a Σ13(320) grain boundary in Cu
functional: r2SCAN meta-GGA
grain boundary excess energy: 0.849 J m-2
excess volume ΔV/A: 0.282 Å
specific grain boundary resistance: 0.1208 fΩ m²